## CaAuSb(11-20) slab (P63mc), 7.0 Å film
HSE06 results
CBM depth below vacuum: 3.66 eV

## RbLiO (Pnma), (010) surface, 8.7 Å film
HSE06 results
CBM depth below vacuum: 0.95 eV

## SnPt2Se6 (P-31m), free-standing 2D crystal, 2 layers
HSEsol results
CBM depth below vacuum: 4.32 eV

## CaMgSi2P4 (I-4), (100) surface, 6.3 Å film
PBEsol results
CBM depth below vacuum: 5.30 eV